DFT results

Pd5Ag4 [I4/mmm] was studied in PET-MAD-S 1.6 (machine-learned potential) (remark: without LO-TO splitting), where its highest Γ-point phonon frequency equals 171 cm^-1.
a (1 0 0)-oriented MoTa surface [#129] (thickness t = 4.8 Å) was studied in HSE12s (remark: doubtful: it includes the strain energy of another functional's geometry), where its surface energy equals 3.6 J m-2.
SnGe3RuP4 [#1] was studied in HSE06, where its mixing energy relative to Ge4RuP4 and Sn4RuP4 in the P1 structure equals 34.63 meV atom⁻¹.
Al replacing Cd (next to 3 S and 1 Se) in Cd3Mg3S2Se4 [#156] (1-in-12 replacement) was studied in PBEsol (remark: doubtful), where its energy of substitution equals 0.3 eV.
Within r2SCAN, a neutral Mo vacancy defect in Al5MoTi2 [#123] (supercell size: 32 atoms, reference: pure elements) is found to have a formation energy E_f of 0.8 eV.
Within r2SCAN, a neutral Sn vacancy defect in SnRh2Y [#123] (32 atoms/cell) is found to have a density of states within about 0.4 eV of the Fermi energy of 0.416 states/eV per atom.
The (10-11) surface of NiCu [R-3m] (6.4 Å film) was studied in LDA, where its calculated E_g equals 0.0 eV.
Within PET-OMAD-S (machine-learned potential), GaPt2La [#194] is found to have a ΔH_f of -0.9 eV/atom.
Within r2SCAN, a neutral Mg vacancy defect in ordered Mg0.5Hg0.5Se [#11] (32 atoms/cell) is found to have a mean radial displacement of the defect's first coordination shell (positive outward) of -0.002 angstrom and a maximum change in position of a host atom of 0.373 angstrom.
Within HSE12s, As replacing Co in AlCo2Si2 [#164] (x_As = 8.33%) is found to have a density of states within about 0.4 eV of the Fermi energy of 0.165 states/eV per atom.
Within PBEsol, Al2ZnNi3 [#123] is found to have a second-order elastic constant C33 of 195.9 GPa, a second-order elastic constant C44 of 125.2 GPa and a VRH Poisson's ratio of 0.335.
Within HSE06, a thin film exposing the (100) face of WB (~10 Å thick) is found to have an E_vac − E_F of 4.7 eV.
a (1 0 0)-oriented Al2InSb3 surface [#5] (thickness t = 6.7 Å) was studied in SevenNet-l3i5 (machine-learned potential), where its surface energy equals 0.4 J m-2.
Within PBEsol, ZnCuY [#157] is found to have a density of states within about 0.4 eV of the Fermi energy of 0.697 states/eV per atom.
Within PBEsol, a (1 0 0)-oriented CuZrSi2 surface [#129] (thickness t = 5.5 Å) is found to have a density of states within about 0.2 eV of the Fermi energy of 0.545 states/eV per atom.
A thin film exposing the (110) face of FeSi2 (~8 Å thick) was studied in PBEsol, where its a equals 3.775 angstrom, its b equals 5.338 angstrom, its average nearest-neighbor distance equals 2.312 angstrom and its geometric thickness (center to center of the outermost atoms) equals 5.971 angstrom.
Within LDA, a (0 0 1)-oriented MoTa4 surface [#139] (thickness t = 8.2 Å) is found to have an E_vac − E_F of 3.3 eV.
Within r2SCAN+SOC, half-Heusler RhHfAs is found to have a ΔH_f of -1.1 eV/atom.
Within AK13, a neutral N interstitial in Ga2AlBN4 [P-42m] (32-atom cell) is found to have a cell spin magnetic moment of 1 μB and a largest local magnetic moment (spin contribution) of 0.539 μB.
A 2D sheet of ReMoTaSe6 [#8] (layer count 3) was studied in HSE12, where its calculated direct band gap equals 1.623 eV.
A neutral Ge vacancy defect (site 5 of 5) in ordered Sn0.25Ge0.625Si0.125 [#6] (32 atoms/cell) was studied in LDA, where its density of states within about 0.4 eV of the Fermi energy equals 0.216 states/eV per atom.
A neutral N vacancy defect in cubic ScN (32-atom host supercell, Sc-rich regime) was studied in rev-vdW-DF2 (remark: doubtful: it includes the strain energy of another functional's geometry), where its formation energy E_f equals -0.5 eV.
Sn2Fe5Mn [#38] was studied in OFR2, where its density of states within about 0.4 eV of the Fermi energy equals 0.665 states/eV per atom, its spin polarization near E_F equals -3.34 % and its largest local magnetic moment (spin contribution) equals 2.523 μB.
Within r2SCAN, PtTa [#129] is found to have an a of 3.346 angstrom and a c lattice constant of 5.969 angstrom.
VTiZr6N2 [#8] was studied in PBEsol, where its atomic volume equals 17 Å^3/atom.
a (1 0 0)-oriented Zn2LaMg2 surface [#139] (thickness t = 6.5 Å) was studied in r2SCAN, where its density of states within about 0.2 eV of the Fermi energy equals 0.761 states/eV per atom.
Within PBEsol, Sn replacing Fe in CsCl-type FeSi (x_Sn = 25%) is found to have a density of states within about 0.4 eV of the Fermi energy of 0.677 states/eV per atom.
Hg substituting for Ga (3-fold site) in Ga2AlN2P [P63mc] (25% Hg) was studied in r2SCAN+SOC, where its density of states within about 0.4 eV of the Fermi energy equals 0.167 states/eV per atom.
a (1 0 0)-oriented ZnNiHf2N surface [#129] (thickness t = 10.2 Å) was studied in HSE06, where its E_vac − E_F equals 3.8 eV.
Zn2Ni6Pt [#12] was studied in PBEsol+DMFT, where its largest paramagnetic-state d-shell local moment at long times equals 0.250 μB, its largest instantaneous d-electron local moment equals 1.002 μB and its quasi-particle mass in units of the bare band mass equals 2.002.
The (001) surface of ScSeS [C2/m] (15.1 Å film) was studied in HSE06, where its VBM depth below vacuum equals 5.6 eV.
Within PBEsol, neutral Li in an interstitial position in SnIn2Mg3O8 [#8] (28 atoms/cell) is found to have a calculated widest gap in the density of states around E_F of 1.348 eV and a calculated energy of the lowest unoccupied state relative to the highest occupied state of 0.000 eV.